Computed values

Within r2SCAN, the Nb₅Ta₄Hf (1 0 1) surface (P4/mmm) (12.9-Å-thick slab) is found to have a surface formation energy of 2.4 J m⁻².

Within PBEsol, the AgPt₄ (10-11) surface (R-3m) (4.8-Å-thick slab) is found to have a surface formation energy of 1.9 J m⁻².

the BiGaTe₂ (10-10) surface (R-3m) (7.6-Å-thick slab) was studied in PBEsol, where its surface formation energy equals 0.4 J m⁻².

the Ga₃CoTi₂ (10-10) surface (P6₃/mmc) (13.0-Å-thick slab) was studied in r2SCAN+rVV10, where its surface formation energy equals 1.8 J m⁻².